Computed values

paraelectric Nb2Bi2PbO9
functional: r2SCAN+rVV10
density: 8.49 g/cm³
energy above the convex hull of competing phases: 23 meV atom⁻¹
cohesive energy: 5.58 eV per atom

Zr2As2O12S (Pc, No. 7)
functional: r2SCAN+rVV10
density: 3.58 g/cm³
energy above the convex hull of competing phases: 1 meV atom⁻¹
cohesive energy: 5.50 eV per atom

Zn3CdTe4 (P-43m, No. 215)
functional: r²SCAN
density: 5.63 g/cm³
energy above the convex hull of competing phases: 12 meV atom⁻¹
cohesive energy: 2.38 eV per atom

Al2Pd (Fm-3m, No. 225)
functional: r²SCAN
density: 5.19 g/cm³
energy above the convex hull of competing phases: 38 meV atom⁻¹
cohesive energy: 4.40 eV per atom
DOS(EF): 0.37 per eV per atom

Ni6FeTi (Fm-3m, No. 225)
functional: r²SCAN
density: 8.48 g/cm³
energy above the convex hull of competing phases: 51 meV atom⁻¹
cohesive energy: 4.91 eV per atom
DOS(EF): 0.46 per eV per atom

Ga4CdSb4Se (R3m, No. 160)
functional: r2SCAN+rVV10
density: 5.59 g/cm³
energy above the convex hull of competing phases: 7 meV atom⁻¹
cohesive energy: 3.04 eV per atom

FeCaSrO3Cl (P4/nmm, No. 129)
functional: r²SCAN
density: 4.25 g/cm³
cohesive energy: 5.24 eV per atom

BaSi6N8 (Imm2)
functional: r²SCAN
density: 3.86 g/cm³
energy above the convex hull of competing phases: -12 meV atom⁻¹
cohesive energy: 5.88 eV per atom